First-principles data

r²SCAN+rVV10 run on α-Bi₂Se₃, scandium incorporated on the bismuth sublattice, 25% Sc doping finished: lattice constant a = 4.066 Å, mean distance from the doped site to its 6 nearest neighbours = 2.766 Å, change in volume per atom = -3.979 %
r2SCAN meta-GGA run on BiHf₂Pt₉ [P4/mmm], neutral platinum monovacancy (site 1 of 4), supercell size: 24 atoms finished: mean outward shift of the defect site's first shell of neighbours = 0.001 Å, largest shift of a host atom = 0.047 Å
r2SCAN meta-GGA run on AgCl₆InRb [C2], (100) slab, slab thickness = 13.8 Å finished: electron affinity = 6.47 eV
r2SCAN meta-GGA run on BaNb₂O₆ [Pbam], (100) slab, slab thickness = 6.1 Å finished: ionization potential = 5.95 eV
GGA-PBEsol run on InNi₂Y [P6₃/mmc], (101̄0) slab, slab thickness = 3.8 Å finished: density of states within about 0.2 eV of the Fermi level = 0.735 states/eV per atom
GGA-PBEsol run on Pd6Ag2Cu3 [R-3m] finished: bulk modulus = 176 GPa
r²SCAN+rVV10 run on Br₆ReTl₂ [C2/m], sheet, thickness 1 layer (remark: not the ground state) finished: cleavage energy = 0.22 J/m²
SevenNet-0 (machine-learned potential) run on Al₂Ga₂Yb [I4/mmm], (100) slab, slab thickness = 8.3 Å finished: surface energy = 0.71 J/m²